Calculated properties

r2SCAN+U gives MnFeO₄H₂ in Fdd2, No. 43 a maximum local moment m_max of 3.93 μB, a J_s of 0.00 T and an energy advantage of parallel spin alignment over the best alternative arrangement of -93 meV per magnetic atom.

r2SCAN+rVV10 gives CdTl₂Te₄ in I4̄2d, No. 122 an E_f of -0.26 eV per atom.

r2SCAN meta-GGA predicts that Y2AlGe2 in Immm has a K_0 of 85 GPa.

r2SCAN meta-GGA gives PdYAs in Pnma, No. 62 a volume per atom of 19.2 Å3/atom.